Computed values

crystal, experimental value, method, n∞, high-frequency dielectric constant, refractive index at a wavelength of 589 nm, Abbe number, optical absorption edge at 1 μm⁻¹ (direct transitions only) [eV], calculated absorption onset relative to the band gap [eV]
normal spinel zinc iron oxide, "refractive index 2.36 (franklinite, at 671 nm, approximate, Li light, natural mineral)", r2SCAN+U shifted to the HSE06 gap, 2.15, 4.64, 2.25, 14, 3.08, 0.24